Simulation summary

Pd<sub>3</sub>Ni<sub>3</sub>GeSi<sub>5</sub> (P4mm), Pt substituting for Ni (site 2 of 3), substituted fraction x = 1/12 / SOGGA (remark: doubtful: it includes the strain energy of another functional's geometry) / substitution energy E<sub>sub</sub>: -0.32 eV
MgCd<sub>3</sub>SSe<sub>3</sub> (Cm), (010) surface plane, slab thickness = 8.5 Å / HSEsol / calculated E<sub>gap</sub>: 2.71 eV
Mg3MnN3 (Cmcm), O substituting for N (6-fold site), 1 in 12 / PBEsol / net spin magnetisation per cell: 0.998 Bohr magnetons / largest single-site spin moment (m<sub>max</sub>): 2.202 Bohr magnetons
CaTi<sub>2</sub>O<sub>4</sub> (Cmcm), Ba substituting for Ca, substituted fraction x = 1/6 / HSE06 / mean density of states in a window of roughly ±0.4 eV centred on E<sub>F</sub>: 0.038 states/eV per atom
Fe<sub>3</sub>Pt<sub>2</sub>Ni<sub>7</sub> (P4/mmm), Mn substituting for Ni (next to 4 Fe and 8 Ni), substituted fraction x = 1/28 / PET-OMat-S (machine-learned potential) / substitution energy E<sub>sub</sub>: 0.20 eV
SrTa<sub>2</sub>V<sub>2</sub>O<sub>11</sub> (Cm), Se substituting for O (site 7 of 8), substituted fraction x = 1/22 / HSE06 / mean nearest-neighbor distance d<sub>NN</sub> of the dopant site: 2.280 Å / ΔV/V (per-atom volumes): 4.441 %
Pb<sub>5</sub>CdSe<sub>3</sub>Te<sub>3</sub> (Pmm2), Sb substituting for Pb (site 3 of 5), substituted fraction x = 1/10 / optPBE-vdW (remark: doubtful: it includes the strain energy of another functional's geometry) / substitution energy E<sub>sub</sub>: 1.15 eV
HgAlGaTe2Se2 (P1) / LDA / atomic volume: 28.0 Å³/atom
MgCdTeSe (Cc) / HSE06 / bulk modulus B: 43 GPa
CuAuSn (I4/mmm), Ga substituting for Au, substituted fraction x = 1/10 / r²SCAN+D3(BJ)-ATM / mean density of states in a window of roughly ±0.4 eV centred on E<sub>F</sub>: 0.294 states/eV per atom
CuS2C2O6F6 (P-1), sheet, 2 layers / rVV10 (remark: doubtful) / average electron effective mass: 2.72 m₀
Sn<sub>2</sub>Ge<sub>5</sub>Se<sub>3</sub>Te<sub>4</sub> (P1), neutral Te on the Sn site (next to 1 Se and 5 Te), vs. pure elements, 28 atoms/cell / WC (remark: doubtful: it includes the strain energy of another functional's geometry) / formation energy: 0.92 eV
Ba<sub>6</sub>Bi<sub>3</sub>O<sub>2</sub> (I4/mmm), neutral O self-interstitial, 33-site supercell / PBEsol / mean density of states in a window of roughly ±0.4 eV centred on E<sub>F</sub>: 0.610 states/eV per atom
Zr<sub>5</sub>Te<sub>2</sub>S<sub>2</sub> (C2/m) / r2SCAN / ρ: 6.332 g cm⁻³ / average nearest-neighbour interatomic distance: 2.719 Å / unit-cell edge length a: 14.69 Å / b lattice parameter: 3.712 Å / length of lattice vector c: 9.959 Å / β (conventional cell): 131.5 degrees
CaYRh<sub>4</sub>Sn<sub>2</sub> (P-6m2), (11-20) surface plane, slab thickness = 4.4 Å / PBEsol / calculated E<sub>gap</sub>: 0.00 eV
stannite Cu<sub>2</sub>HgGeS<sub>4</sub> (I-42m), Ti substituting for Hg, substituted fraction x = 1/5 / SOGGA (remark: doubtful: it includes the strain energy of another functional's geometry) / substitution energy E<sub>sub</sub>: -1.32 eV
CuPN2 (I-42d), Ni substituting for Cu, 1 in 16 / PBEsol / net spin magnetisation per cell: 1 Bohr magnetons / largest single-site spin moment (m<sub>max</sub>): 0.782 Bohr magnetons
anatase-type zirconia, (110) surface plane, slab thickness = 7.1 Å / MACE-MPA-0 (machine-learned potential) / surface energy γ: 1.45 J m⁻²; vs observed: ZrO2 (amorphous): mean surface energy 0.7 J/m² (surface enthalpy, derived from calorimetric data)
SnGeSeS (Pc) / r²SCAN+rVV10 / atomic volume: 24.2 Å³/atom
In<sub>2</sub>B<sub>2</sub>PAs<sub>3</sub> (Cm), (010) surface plane, slab thickness = 5.6 Å / LDA / valence band maximum below the vacuum level: 5.14 eV
Fe<sub>5</sub>Si<sub>3</sub> (Im-3m) / WC / mean density of states in a window of roughly ±0.4 eV centred on E<sub>F</sub>: 0.629 states/eV per atom / spin polarization around the Fermi energy: 26.73 % / largest single-site spin moment (m<sub>max</sub>): 2.365 Bohr magnetons; vs observed: Fe5Si3 (Mn5Si3 type, P63/mcm): ordered moment 1.55 μB (for Fe, other of two inequivalent Fe sites)
Ta<sub>3</sub>Nb<sub>4</sub>Rh (P4/mmm), (110) surface plane, slab thickness = 9.2 Å / r2SCAN / calculated E<sub>gap</sub>: 0.00 eV
CoNi<sub>2</sub>Cu<sub>5</sub> (R3m), (11-20) surface plane, slab thickness = 5.0 Å / PET-OMat-S (machine-learned potential) / surface energy γ: 1.98 J m⁻²
CaZnGa<sub>3</sub> (I4mm), (100) surface plane, slab thickness = 6.2 Å / r²SCAN+SOC / electron work function: 4.00 eV